Simulation summary

compound & symmetry & functional & volume [Å³ per atom] \\
\hline
trigonal Pb$_{2}$V$_{3}$HfC$_{2}$ & P3m1, trigonal & PET-OMAD-S (machine-learned potential) & 14.7 \\